DFT results

crystal & space group & theory & result \\
\hline
NaLaNb4O12 & Pm & hybrid DFT (HSE06) & calculated band gap 3.59 eV \\
TiSCl & Pmmn, No. 59 & vdW-DF3-opt2 & density 3.32 g/cm³; energy above competing phases 14 meV/atom; states at Fermi level 0.51 per eV per atom \\